Computed values

triclinic intermetallic Mn5FePt2Ni8 in P-1 (-1% biaxial strain in the (001) plane) was studied in HSEsol, where its net spin moment equals 1.83 μB per atom.
trigonal vanadium manganese gallium carbide (V3MnGa2C2) in P-3m1 (P-3m1 order with 17% unlike pairs) was studied in PBEsol, where its net spin moment equals 0.22 μB per atom.
Within r²SCAN, orthorhombic Zr2MoCoIr2Si3 in Amm2 is found to have a net spin moment of 0.17 μB per atom.
Within MGGAC, tetragonal intermetallic Co8Sn in I4/mmm (spins alternating (001) planes) is found to have a net spin moment of 0.00 μB per atom.
Within HSE06, monoclinic manganese titanium vanadium selenide (MnTiVSe4) in Cm (spins up-down-up-down) is found to have a net spin moment of 0.00 μB per atom.
V2Mo2SeTe7 in P3m1 (on the lattice of W2Mo2SeTe7) was studied in rev-vdW-DF2, where its net spin moment equals 0.14 μB per atom.
Within mTASK, trigonal intermetallic CoPdAu2In in P3m1 is found to have a net spin moment of 0.00 μB per atom.
Within PBEsol, monoclinic plutonium germanide (PuGe2) in C2/c (+2.25% uniaxial strain along [001]) is found to have a net spin moment of 0.00 μB per atom.